Calculated properties

- Al(CH3)3Cl* + MoCl4* → Al(CH3)2Cl* + Mo(CH3)Cl4* on Mo(321): harmonic transition-state theory on RPBE//rev-vdW-DF2 (remark: the barrier may be far too high, as the path may not begin at the reactant's lowest pose; only an estimate, as no saddle converged; further bonds break past the saddle) log10 of the forward rate constant in s⁻¹ (200 °C, per site at unit coverages) -5.3, log10 of the forward rate constant in s⁻¹ (300 °C, per site at unit coverages) -2.2, log10 of the forward rate constant in s⁻¹ (400 °C, per site at unit coverages) 0.0, log10 of the backward rate constant in s⁻¹ (300 °C, per site at unit coverages) -5.2
- amorphous form of InGaZnO4, O atom (bonded to 1 In, 1 Ga and 1 Zn; 3.00 Å from the defect) at interstitial H (charge -1; as a hydroxyl; nearest metals Ga at 2.5 Å, Ga at 2.7 Å, In at 2.7 Å, Zn at 2.7 Å and Ga at 2.8 Å): HSE06 on r²SCAN geometries (remark: such values missed their lab check; a learned potential made the glass; it may ionize in a larger cell; metals trap two of the electrons, and in HSE06 such forms are almost never as stable as charge +1; includes a lasting rearrangement of the glass) quadrupole coupling C_Q of ¹⁷O 4.58 MHz
- Au (Fm-3m), Ti migration by the vacancy mechanism, path: the lowest for long-range travel, on Au's site, paired with a vacancy of Au: PBEsol (remark: this method missed its lab check) migration barrier at a hydrostatic volume change of -1.5% 1.387 eV, migration barrier at a hydrostatic volume change of +1.5% 1.283 eV, migration barrier at -2% biaxial strain in the (111) plane in the most favourable orientation 1.395 eV, migration barrier at +2% biaxial strain in the (111) plane in the most favourable orientation 1.337 eV, migration barrier at -1% strain under uniaxial stress along [100] in the most favourable orientation 1.313 eV, migration barrier at +1% strain under uniaxial stress along [100] in the most favourable orientation 1.278 eV
- Y-substituted wurtzite Ga0.75Sc0.25N (8.33% cation-site substitution), fully relaxed, single Ga32Sc12Y4N48 SQS, single domain: r²SCAN+rVV10 (remark: this method missed its lab check) piezoelectric constant d33 14.7 pm/V, piezoelectric constant d31 -5.7 pm/V, piezoelectric constant d15 -4.0 pm/V, piezoelectric constant d33,f of a clamped film (along c) 8.62 pm/V
- 3-ML H-MoTe2 with AbA/CaC/AbA interlayer registry, stacking read from the bottom up, capitals denote anions, perpendicular displacement field D/ε0, positive from bottom to top, ions clamped, steps taken as upper minus lower vacuum with the bare field's potential drop subtracted: LDA (remark: not checked against measurements) electrostatic potential step at 2 V/nm 3796.1 mV
- Sn_Ga-H complex near the a-SiO2/a-InGaZnO4 interface, 0.2 Å into the a-InGaZnO4 from interface 1: TASK (remark: one site in one model; the glass itself may hold the carrier; the same calculation in HSE06 missed its lab check) transition level above valence band of amorphous InGaZnO4 (+2/0) 2.38 eV
- zinc-blende Si0.5Ge0.5, N(Si) defect, ordered alloy, lowest-energy configuration for each charge state: HSE06 (remark: the same atoms are lower as another defect; not checked against measurements) change in formation energy at a hydrostatic volume change of -1.5% (charge -1, Fermi level at the valence band top) -149 meV, change in formation energy at a hydrostatic volume change of +1.5% (charge -1, Fermi level at the valence band top) 137 meV, change in formation energy at -2% biaxial strain in the (001) plane in the most favourable orientation (charge -1, Fermi level at the valence band top) -401 meV, change in formation energy at +2% biaxial strain in the (001) plane in the most favourable orientation (charge -1, Fermi level at the valence band top) 26 meV, change in formation energy at -1% strain under uniaxial stress along [110] in the most favourable orientation (charge -1, Fermi level at the valence band top) -203 meV, change in formation energy at +1% strain under uniaxial stress along [110] in the most favourable orientation (charge -1, Fermi level at the valence band top) -59 meV
- zirconium tetraiodide (ZrI4) (C2/c): rev-vdW-DF2 (remark: has imaginary modes) volume 40.8 Å³/atom
- organosilicate glass (SiCOH) with two methyl groups to three Si (modelled as Si27C18O45H54), one N2 molecule, at one cell's bottleneck, centred 1.8 Å from the nearest atom of the undisturbed glass, closest contact N to H 2.45 Å: PBE0-D3(BJ) on r²SCAN+rVV10 geometries (remark: not checked against measurements; the glass is a bond-switching model; the gas only turns or shifts at the saddle; the top is approximate, as no saddle converged) barrier to permeation (highest point of the easiest path through the glass, relative to the free gas) 0.17 eV, barrier to diffusion (highest point of the easiest path through the glass, relative to the lowest site) 0.39 eV
- He + Ir system (two neutral atoms in free space), lowest electronic state found, interaction energy divided by the bare nuclear Coulomb repulsion: scalar-relativistic r²SCAN (remark: not checked against measurements) screening function (0.35 Å apart) 0.110, screening function (0.4 Å apart) 0.0883, screening function (0.45 Å apart) 0.0713, screening function (0.5 Å apart) 0.0576
- amorphous HfO2 with 6.7 OH per nm², HfCl4 adsorbed on a full inhibitor layer of 2,2,6,6-tetramethyl-3,5-heptanedione (enol) (bound by Hthd + OH* → C11H19O2* + H2O; 1.7 per nm²), 1.19 nm² cell: transition-state theory on optB88-vdW//r²SCAN+rVV10 (remark: not checked against measurements; one patch of a glass that a learned potential made; with estimated vibrations) log10 of the rate constant of molecular desorption in s⁻¹ (150 °C) 10.8, log10 of the rate constant of molecular desorption in s⁻¹ (250 °C) 11.9, log10 of the rate constant of molecular desorption in s⁻¹ (350 °C) 12.6
- dinickel silicide (Ni2Si) (Pnma), Ni(Si) defect: r²SCAN + dilute-defect thermodynamics with r²SCAN vibrations (remark: not checked against measurements) log10 of the equilibrium concentration per lattice site at 400 °C (stoichiometric crystal) -7.1, log10 of the equilibrium concentration per lattice site at 400 °C (0.2 at.% excess Ni) -2.7, log10 of the equilibrium concentration per lattice site at 400 °C (0.2 at.% excess Si) -20.1